Calculated properties

When Sc6Ni2Cd [Immm] is calculated with r²SCAN, the width of the spectral range with hyperbolic behavior is 0.00 eV, the chroma √(a*² + b*²) is 3, the CIE 1976 lightness (L*) is 76, the colour coordinate a* is 3, the b* (yellowness/blueness) is 2 and the minimum plasma energy over polarizations is 1.26 eV.
We ran r2SCAN+rVV10 on Fe2Zn [P-3m1] and found that its width of the spectral range with hyperbolic behavior is 0.00 eV, its chroma √(a*² + b*²) is 2, its CIE 1976 lightness (L*) is 77, its colour coordinate a* is 1, its b* (yellowness/blueness) is -2 and its minimum plasma energy over polarizations is 6.47 eV.
We ran r²SCAN on Sc2GaAs [Cmcm] and found that its width of the spectral range with hyperbolic behavior is 0.26 eV, its chroma √(a*² + b*²) is 3, its CIE 1976 lightness (L*) is 73.7, its colour coordinate a* is -1, its b* (yellowness/blueness) is 3 and its minimum plasma energy over polarizations is 1.49 eV.
When MgPdTb [P$\bar{6}$2m] is calculated with r²SCAN, the width of the spectral range with hyperbolic behavior is 0.00 eV, the chroma √(a*² + b*²) is 13, the CIE 1976 lightness (L*) is 82, the colour coordinate a* is -4, the b* (yellowness/blueness) is 13 and the minimum plasma energy over polarizations is 2.92 eV.
We ran r²SCAN on WFe22B6 [F-43m] and found that its width of the spectral range with hyperbolic behavior is 0.00 eV, its chroma √(a*² + b*²) is 3, its CIE 1976 lightness (L*) is 80, its colour coordinate a* is 2, its b* (yellowness/blueness) is 2 and its minimum plasma energy over polarizations is 2.74 eV.
When Au$_7$Rb$_4$Sn$_2$ [R$\bar{3}$m] is calculated with r²SCAN, the width of the spectral range with hyperbolic behavior is 0.00 eV, the chroma √(a*² + b*²) is 12, the CIE 1976 lightness (L*) is 68, the colour coordinate a* is -2, the b* (yellowness/blueness) is -12 and the minimum plasma energy over polarizations is 2.14 eV.
We ran r2SCAN+rVV10 on Hg$_4$SeTe$_3$ [P$\bar{4}$m2] and found that its width of the spectral range with hyperbolic behavior is 0.00 eV, its chroma √(a*² + b*²) is 4, its CIE 1976 lightness (L*) is 67, its colour coordinate a* is 1, its b* (yellowness/blueness) is 4 and its flat-surface absorptance averaged over the solar spectrum is 65 %.
When LaS$_4$Sc$_2$ [Pnma] is calculated with r²SCAN, the width of the spectral range with hyperbolic behavior is 0.00 eV, the chroma √(a*² + b*²) is 10, the CIE 1976 lightness (L*) is 49, the colour coordinate a* is 1, the b* (yellowness/blueness) is -10 and the minimum plasma energy over polarizations is 1.01 eV.
We ran r²SCAN on Nb$_5$Rh [Cmmm] and found that its width of the spectral range with hyperbolic behavior is 0.00 eV, its chroma √(a*² + b*²) is 7, its CIE 1976 lightness (L*) is 85, its colour coordinate a* is 1, its b* (yellowness/blueness) is 7 and its minimum plasma energy over polarizations is 5.50 eV.
When CoRu$_7$ [P$\bar{6}$m2] is calculated with r²SCAN, the width of the spectral range with hyperbolic behavior is 0.00 eV, the chroma √(a*² + b*²) is 1, the CIE 1976 lightness (L*) is 87.9, the colour coordinate a* is -1, the b* (yellowness/blueness) is -1 and the minimum plasma energy over polarizations is 4.59 eV.
We ran r2SCAN+rVV10 on Mo$_{13}$Ti$_3$ [C2/m] and found that its width of the spectral range with hyperbolic behavior is 0.00 eV, its chroma √(a*² + b*²) is 1, its CIE 1976 lightness (L*) is 82, its colour coordinate a* is 0.00, its b* (yellowness/blueness) is 1 and its minimum plasma energy over polarizations is 4.86 eV.
We ran r²SCAN on CNb$_2$Zr [Cmmm] and found that its width of the spectral range with hyperbolic behavior is 0.00 eV, its chroma √(a*² + b*²) is 2, its CIE 1976 lightness (L*) is 78.3, its colour coordinate a* is 2, its b* (yellowness/blueness) is 0.0 and its minimum plasma energy over polarizations is 3.05 eV.
We ran r²SCAN on Ge$_7$HoRh$_3$ [R$\bar{3}$c] and found that its width of the spectral range with hyperbolic behavior is 0.00 eV, its chroma √(a*² + b*²) is 1, its CIE 1976 lightness (L*) is 77, its colour coordinate a* is 0.00, its b* (yellowness/blueness) is -1 and its minimum plasma energy over polarizations is 1.77 eV.
We ran r²SCAN on InNTi$_2$ MAX phase and found that its width of the spectral range with hyperbolic behavior is 0.00 eV, its chroma √(a*² + b*²) is 5, its CIE 1976 lightness (L*) is 79, its colour coordinate a* is -4, its b* (yellowness/blueness) is 4 and its minimum plasma energy over polarizations is 3.36 eV.
We ran r²SCAN on Ca$_2$MgZn [Cmcm] and found that its width of the spectral range with hyperbolic behavior is 0.00 eV, its chroma √(a*² + b*²) is 4, its CIE 1976 lightness (L*) is 86.6, its colour coordinate a* is 0.00, its b* (yellowness/blueness) is 4 and its minimum plasma energy over polarizations is 3.23 eV.
When CaIrMg$_4$ [Pmma] is calculated with r²SCAN, the width of the spectral range with hyperbolic behavior is 0.00 eV, the chroma √(a*² + b*²) is 8, the CIE 1976 lightness (L*) is 81, the colour coordinate a* is 5, the b* (yellowness/blueness) is 6 and the minimum plasma energy over polarizations is 3.09 eV.
When Sc2Co3Si5 [Ibam] is calculated with r²SCAN, the width of the spectral range with hyperbolic behavior is 0.00 eV, the chroma √(a*² + b*²) is 1, the CIE 1976 lightness (L*) is 73.3, the colour coordinate a* is 0.00, the b* (yellowness/blueness) is 1 and the minimum plasma energy over polarizations is 2.24 eV.
We ran r²SCAN on In$_2$OTi$_6$ [C2/m] and found that its width of the spectral range with hyperbolic behavior is 0.00 eV, its chroma √(a*² + b*²) is 4, its CIE 1976 lightness (L*) is 76.5, its colour coordinate a* is 1, its b* (yellowness/blueness) is 4 and its minimum plasma energy over polarizations is 1.39 eV.
We ran r²SCAN on GeOZr$_3$ [Cmcm] and found that its width of the spectral range with hyperbolic behavior is 0.00 eV, its chroma √(a*² + b*²) is 7, its CIE 1976 lightness (L*) is 77, its colour coordinate a* is -4, its b* (yellowness/blueness) is 6 and its minimum plasma energy over polarizations is 2.03 eV.
When K$_2$Mg$_5$Sn$_3$ [I4/mmm] is calculated with r²SCAN, the width of the spectral range with hyperbolic behavior is 0.10 eV, the chroma √(a*² + b*²) is 3, the CIE 1976 lightness (L*) is 80, the colour coordinate a* is -3, the b* (yellowness/blueness) is 0.0 and the flat-surface absorptance averaged over the solar spectrum is 51 %.
When Cu$_7$Zr$_2$ [C2/m] is calculated with r²SCAN, the width of the spectral range with hyperbolic behavior is 0.00 eV, the chroma √(a*² + b*²) is 4, the CIE 1976 lightness (L*) is 80, the colour coordinate a* is 1, the b* (yellowness/blueness) is 4 and the minimum plasma energy over polarizations is 3.19 eV.
When Mg2Ni3Zn [P63/mmc] is calculated with r²SCAN, the width of the spectral range with hyperbolic behavior is 0.00 eV, the chroma √(a*² + b*²) is 16, the CIE 1976 lightness (L*) is 82, the colour coordinate a* is 1, the b* (yellowness/blueness) is 16 and the minimum plasma energy over polarizations is 3.70 eV.
We ran r²SCAN on C$_3$GeZr$_4$ [P6$_3$/mmc] and found that its width of the spectral range with hyperbolic behavior is 0.00 eV, its chroma √(a*² + b*²) is 3, its CIE 1976 lightness (L*) is 75, its colour coordinate a* is 2, its b* (yellowness/blueness) is 2 and its minimum plasma energy over polarizations is 3.86 eV.
We ran r2SCAN+rVV10 on Ti13Ni2 [P-1] and found that its width of the spectral range with hyperbolic behavior is 0.00 eV, its chroma √(a*² + b*²) is 2, its CIE 1976 lightness (L*) is 79, its colour coordinate a* is 0.00, its b* (yellowness/blueness) is 1 and its minimum plasma energy over polarizations is 1.68 eV.